Computed values

Cu-decorated Σ19 (116)/[1-10] STGB in BCC Mo, substitutional at Mo site, 1.63 solute atoms/nm²
functional: DFT-r2SCAN
nearest-neighbor Cu-Mo distance (shortest): 2.53 Å
Bader charge of the Cu solute: -0.66 e
Δδn (normal expansion, relative to clean GB): -0.16 Å